Computed values

Compound & Space group & System & Theory & Theoretical band-gap energy [eV] \\
\hline
ordered BaSn1.5Ge0.5 & Imm2 & - & GGA-PBEsol & 0.0 \\
Ag2S3 & R-3m & at 2.5 GPa & HSE06+D3(BJ) & 0.0 \\